| compound | symmetry | case | theory | result | experiment |
|---|---|---|---|---|---|
| CaAu2P4 | Fddd | (001) surface | r²SCAN | surface formation energy 0.4 J m-2 | - |
| GdTl3 | Pm-3m, no. 221 | - | r²SCAN | shear modulus of elasticity 20 GPa; elastic modulus (E) 54 GPa | - |
| In2MoO6 | P4_2/mnm, no. 136 | - | the study of doping limits (r2SCAN+rVV10, against HSE06's band edges) | n-type doping limit below the conduction band minimum -0.54 eV; p-type doping limit above the VBM 2.05 eV | - |
| CaSnO3 | Pnma | - | r²SCAN | theoretical band-gap energy 3.2 eV | optical gap = 4.44 eV (perovskite) |
| Nb3Si | I-4, no. 82 | - | r²SCAN | shear modulus of elasticity 68 GPa; elastic modulus (E) 181 GPa | - |
| Ba3LaS4(10-1) surface | P2/c, no. 13 | - | r2SCAN+rVV10 | surface formation energy 0.6 J m-2 | - |
| AsCu8Ge4Mg4Te15 | Cm, no. 8 | - | HSEsol | theoretical band-gap energy 0.0 eV | - |
| LaPd3Se4 | Pm-3n, no. 223 | - | r²SCAN | crystal density 7.25 g/cm3; decomposition energy ΔEd (compound minus competing phases) -10 meV/atom; cohesive energy (E_coh) 4.29 eV atom⁻¹; D(EF) 0.41 per eV per atom | - |